crystal  system  functional  remark  lattice constant along the armchair axis [Å]  lattice constant along the zigzag axis [Å]  thickness between its outer atomic planes [Å]  polar displacement of the metals along the armchair axis [Å]  in-plane 2D polarization [pC/m]  electrostatic potential step (vacuum above minus below) [V]
SnS-type single-layer SnGeSeTe (top sublayer Ge + Te, bottom sublayer Sn + Se)  structural relaxation initialized in a polar state  LDA  not checked against measurements  4.202  4.171  2.87  0.124  158  -0.311